DFT (PBE) run on HfNbTi2Si4 (Pmm2), at 3 GPa finished: calculated band gap = 0.0 eV
DFT (PBE) run on monoclinic Ir2Ni2SiGe3 (Pm, no. 6), pressurized to 4 GPa finished: calculated band gap = 0.0 eV
DFT (PBEsol) run on tetragonal lead iron tantalate (Pb2FeTaO6) (P4/mmm, no. 123), sheared by +1.8% between the [110] and [001] axes (remark: not the ground state) finished: calculated band gap = 0.0 eV
HSE06@PBE run on InGaAlSb3 (Imm2), -0.5% uniaxial strain along [001] finished: calculated band gap = 0.9 eV
DFT (r2SCAN) run on tetragonal vanadium iron nitride (VFe3N) (P4/mmm, no. 123), ε_biax = -1.5% in the (110) plane, all other strains zero (remark: doubtful) finished: calculated band gap = 0.0 eV
DFT (PBEsol) run on tetragonal intermetallic LaPdRuSn2 (I-4m2, no. 119), uniaxial strain ∥ [001]: -1.6% finished: calculated band gap = 0.0 eV
DFT (PBEsol) run on rhombohedral GaBP2 (R3m, no. 160) finished: calculated band gap = 0.3 eV
HSE06@PBE run on rock-salt GaN (Fm-3m), +1.6% uniaxial strain along [111] finished: calculated band gap = 1.3 eV [experiment: unstrained GaN (phase not stated): band gap 3.5 eV (direct, at low temperature)]
DFT (r2SCAN) run on ferroelectric lithium niobate finished: calculated band gap = 3.9 eV [experiment: optical gap 3.78 eV]
GW (G₀W₀@PBE) run on zinc-blende SiGe, uniaxial strain ∥ [111]: -1% finished: calculated band gap = 0.9 eV [experiment: Si0.5Ge0.5 (alloy, amorphous): optical gap 1.43 eV (film, hydrogenated a-Si,Ge:H, about 50 at.% Ge, magnetron sputtered, Tauc plot)]
DFT (LDA) run on trigonal rubidium hexafluorostannate (Rb2SnF6) (P-3, no. 147), sheared by +3.6% between the [0001] and [1-100] axes finished: calculated band gap = 4.9 eV
DFT (PBEsol) run on orthorhombic Nb4CP3 (Pmmm, no. 47), pressurized to 15 GPa finished: calculated band gap = 0.0 eV
DFT (LDA) run on MnCuInAl (P4mm) finished: calculated band gap = 0.0 eV
DFT (r2SCAN) run on rhombohedral aluminum hafnium zirconium carbide (Al4HfZrC5) (R3m, no. 160), biaxially strained by +0.75% in the (0001) plane finished: calculated band gap = 0.0 eV
DFT (PBE) run on trigonal cadmium mercury zinc sulfide (CdHgZn2S4) (P3m1, no. 156), biaxially strained by -1.2% in the (0001) plane finished: calculated band gap = 0.7 eV
HSE06@PBE run on orthorhombic Zr2N2ClBr (Pmm2, no. 25), biaxially strained by +0.8% in the (001) plane finished: calculated band gap = 3.0 eV